- 4H-SiC, As_Si-B_C pair, 4H polytype, charge +1, spin 1/2, on the quasi-cubic site of C and the quasi-cubic site of Si, about C1 symmetry, nucleus: As with 3 C at 1.93 Å and 1 B at 1.94 Å, part of the defect, 1.94 Å from the atom with the most spin: HSE06 hybrid DFT (remark: probably depends on the cell's size) quadrupole coupling constant e²qQ/h of ⁷⁵As -104 MHz, asymmetry of the EFG tensor 0.07, local spin population from Voronoi analysis -0.001 electrons, atomic s spin population ρ_s (PAW sphere) -0.002 electrons, PAW-sphere p spin population of the atom -0.008 electrons, N_d↑ − N_d↓ in the atom's PAW sphere 0.006 electrons
- amorphous mixed oxide of indium, gallium and zinc in the atomic proportions 2:1:1, O atom (bonded to 3 In and 1 Zn at 1.98 to 2.28 Å), melt-quench model no. 8, without defects: LAK on r2SCAN geometries (remark: such values missed their lab check; a learned potential made the glass) ¹⁷O quadrupolar coupling constant C_Q 1.56 MHz
- amorphous mixed oxide of indium, gallium and zinc in the atomic proportions 10:1:1, In atom (bonded to 6 O at 2.10 to 2.41 Å), melt-quench model no. 5, without defects: r2SCAN with semicore states (remark: such values missed their lab check, which had only other elements; a learned potential made the glass) nuclear quadrupole interaction constant C_Q(¹¹⁵In) 248 MHz
- Ni(CH2CHCH2)2 adsorbed on Al/Ni-terminated NiAl(110) precovered with 2.1 CH2CHCH2 per nm², 0.94 nm² cell: r2SCAN+rVV10//rev-vdW-DF2 (remark: the same calculation in rev-vdW-DF2 missed its lab check on clean surfaces) adsorption energy E_ads (negative = bound) -0.89 eV, weakening of adsorption relative to the clean surface (positive if weaker) 0.21 eV
- reaction MoH2(EtCp)2* → MoH(EtCp)2* + H* on Mo(110) precovered with 9.1 NH per nm², in-plane cell area 1.75 nm²: harmonic transition-state theory on rev-vdW-DF2 (remark: this method missed its lab check on clean surfaces' barriers; the layer has a lower arrangement that the search missed; the barrier may be far too high, as the path may not begin at the reactant's lowest pose; may be too fast, as any rise to the separated fragments isn't counted) log10 of the unblocked reaction probability per gas-surface encounter at 300 °C (no blocking by the layer) 0.0
- borophosphosilicate glass with a 3:2:14 molar ratio of boron to phosphorus to silicon (model composition Si28B6P4O75), reaction Si-O + CH3OH → Si-OCH3 + H-O of one molecule with one Si-O bond, representative scissile bond of 1.61 Å, attacked Si center 4-fold coordinated by O, departing O 2-fold by Si with a bond angle of 137°: PBE0-D3(BJ) on r2SCAN+rVV10 geometries (remark: the glass is a bond-switching model; the highest of 2 saddles) calculated supercell bandgap at the Γ point in the transition state 7.60 eV
- fully H-terminated diamond(111) (1 ML, one H per top-layer C), etch step (*C)3CH + H(g) → (*C)2CH2 + *C• (H• breaking the C-C back bond), simulation cell of 0.88 nm²: r2SCAN+rVV10 length of the newly formed C–H bond in the product 1.10 Å
- a-Si4O5N2, reaction Si-N + H2 → Si-H + H-N of one molecule with one Si-N bond, one representative 1.74 Å bond, attacked Si coordinated by 2 O and 2 N, leaving N by 3 Si at 115° and 126° to that bond: transition-state theory on r2SCAN+rVV10 (remark: not checked against measurements; a learned potential made the glass; the highest of 3 saddles; rough, as the saddle's unstable mode wasn't resolved; no tunnelling or back reaction) log10 of the pre-exponential factor in s⁻¹ at 900 °C, including the zero-point contribution 11.0
- transition state 2 for W-N bond breaking by aqueous H3PO4 in the oxidized W-nitride surface model cluster WO2(OH)-NHWO2OH, 3 further explicit waters, etchant at 1 mol/L, a path on which the metal first binds the new group; at this point: W-O forms: ωB97M-V/SMD//B3LYP-D4 Wiberg bond index (WBI) for the W-N bond to the departing group 0.47, IAO-derived charge of the tungsten center 2.06 e, leaving N atom charge (IAO) -0.94 e, bond order (Wiberg) of the nascent W–O bond 0.07
- clean Cu(111), reaction Cl* + H* → HCl (ligand's removal by adsorbed hydrogen; following HCl → Cl* + H*), A = 0.88 nm² per surface cell: rev-vdW-DF2//r2SCAN+rVV10 (remark: not checked against measurements) activation energy 1.29 eV, reverse activation barrier measured from the adsorbed final state 0.23 eV, E_a,overall incl. desorption (largest energy increase from any state to a later one) 1.29 eV
- formation of Mo(SiH2Cl)(C6H6)Cl(CO)2 from Mo(C6H6)(CO)2 and SiH2Cl2 by gas-phase oxidative addition: ωB97M-V//ωB97X-D3(BJ) Eckart κ(T) for the highest transition state at T = 100 °C 1, Eckart κ(T) for the highest transition state at T = 200 °C 1, Eckart κ(T) for the highest transition state at T = 300 °C 1, Eckart κ(T) for the highest transition state at T = 400 °C 1
- m-ZrO2, Co_Zr, charge 0, spin 5/2, about C1 symmetry, nucleus: O with 1 Co at 2.06 Å and 3 Zr at 2.13 to 2.24 Å, 2.06 Å from the atom with the most spin: HSE06 hybrid DFT PAW-sphere p spin population of the atom 0.070 electrons
- P in place of Si at the CoSi(001) (B20)/TaN(0001) (WC-type, Ta-terminated) coincidence interface, A = 1.54 nm² per solute, coincidence lattice of 8:21 surface meshes, azimuthal rotation 0°, TaN strained by -0.5% and -1.5%: r2SCAN meta-GGA (remark: not checked against measurements; an idealized interface, with no sites tried inside the TaN; r2SCAN probably overstates its magnetism; the host has moments that may be an artifact; the interface was relaxed in a higher electronic state) impurity segregation energy at the most favourable site with respect to a substitutional lattice site in bulk CoSi (negative = exothermic) -0.96 eV
- the aqueous reaction H3PO4 + Mo(O)2(OH)(NHMo(O)2(OH)) → P(O)(OH)2(OMo(O)2(OH)) + Mo(O)2(OH)(NH2), undissociated molecules at 1 mol/L in pure water, no explicit solvent: LC-ωPBE-D3(BJ)/SMD//B3LYP-D4 (remark: checked against only a few measurements) reaction Gibbs energy Δ_rG at 25 °C -61.0 kJ/mol
- N_O with added H near the a-Al2O3/a-InGaZnO4 interface, d_int = 2.7 Å (in a-Al2O3, from interface #1): HISS (remark: one site in one model; a metastable level in HSE06; the passivant doesn't stay bonded at the defect; includes a wider rearrangement of the stack; the same calculation in HSE06 missed its lab check) trap energy E_T − E_V for the +3/+2 transition, with respect to the a-InGaZnO4 valence band 2.62 eV, trap energy E_T − E_V for the +2/+1 transition, with respect to the a-InGaZnO4 valence band 2.28 eV
- Mn diffusion along the coincidence interface of Cu(001) with TiN(001), matched at 13:9 surface cells, rotated by 33.7°, TiN strained by 1.5% and 1.5%: DFT (PBEsol) (remark: the same calculation in r2SCAN missed its lab check; an idealized interface) segregation energy relative to the most stable site in bulk Cu (negative = favourable) -0.53 eV
- bare (110)-oriented GaAs substrate, etch step (*As)2(*AsH)GaCl → the surface without it + GaCl(g) (GaCl leaving; once the site has reacted with 1 HCl), simulation cell of 1.35 nm²: r2SCAN+rVV10 ΔZPE of reaction to the separated products -0.06 eV
- reaction Ru(CH3)Cp(CO)2* → Ru(CH3)Cp(CO)* + CO* on Ru(0001) precovered with 7.5 NH per nm², in-plane cell area 1.59 nm²: RPBE//rev-vdW-DF2 (remark: the layer has a lower arrangement that the search missed) transition-state energy relative to the gas-phase reactant 0.81 eV, change in apparent activation energy relative to the clean surface, both measured from the gas phase 1.25 eV
- Si42C10O64 model of amorphous silicon oxycarbide containing 9 at.% carbon and no hydrogen, reaction Si-C + HBr → Si-Br + H-C of one molecule with one Si-C bond, at one 1.85 Å bond picked as typical, with the attacked Si bonded to 3 O and 1 C, and the leaving C to 4 Si at angles of 106°, 114° and 122° to the bond, at the transition state: r2SCAN+rVV10 (remark: the glass is a bond-switching model; the highest of 3 saddles; a higher saddle may lie on the way; the search may have missed a lower form) partial charge of the attacked silicon from Bader analysis 3.16 e, Bader effective charge of the departing C atom -2.21 e, Bader charge on the Br atom of the molecule -0.75 e, Bader charge of the transferred hydrogen 0.12 e
- H loss from AlH(CH3)2* to give Al(CH3)2* and H* on the Al-terminated (110) facet of Al3Ta already carrying 5.7 I adatoms per nm², in-plane cell area 1.4 nm²: r2SCAN+rVV10//rev-vdW-DF2 (remark: the same calculation in rev-vdW-DF2 missed its lab check on clean surfaces' barriers; an adsorbed state may be short-lived) activation barrier relative to the adsorbed reactant 0.39 eV, reverse activation energy relative to the separately adsorbed products 0.82 eV
- Ge, Mg_Ge, at the measured lattice, charge -1, spin 1/2, about Cs symmetry, nucleus: Ge with 4 Ge at 2.45 Å, 3.89 Å from the atom with the most spin: PBEsol on HSE06 geometries (remark: not fully relaxed; probably depends on the cell's size; sensitive to the k-mesh) local spin population from Voronoi analysis 0.021 electrons
- amorphous mixed oxide of indium, gallium and zinc in the atomic proportions 3:2:1, Zn atom (bonded to 6 O at 2.08 to 2.47 Å), melt-quench model no. 5, without defects: r2SCAN with semicore states (remark: such values missed their lab check; a learned potential made the glass) QCC C_Q for Zn-67 21.2 MHz
- Si, interstitial vanadium, q = +2, spin state 2S = 3: PBEsol (partly with r2SCAN force constants) + T-matrix (remark: not checked against measurements; leaves out scattering by the defect's spin or reorientation) lowest-lying phonon scattering resonance frequency, phase-shift derived, sharp or broad 6.3 THz
- amorphous SiO2 slab bearing 4.1 OH per square nanometer of surface, loss peak (mostly the O-H stretch of OH bonded to Si) in the infrared difference spectrum (after less before, reacting groups only, field normal to the surface, 20 cm-1 line width) of the step (O)2Hf(NEtMe)2* + H2O → (O)2Hf(NEtMe)(OH)* + HNEtMe (earlier: Hf(NEtMe)4 binds at O-H and loses NEtMe as HNEtMe, then the grafted group loses NEtMe as HNEtMe to another O-H), in-plane cell area of 1.5 nm²: r2SCAN+rVV10 (remark: not checked against measurements; one small patch, and a learned potential made the glass; the product may have lower forms) decrease in IR intensity per cell (single-line equivalent, matched by peak height) 30 km/mol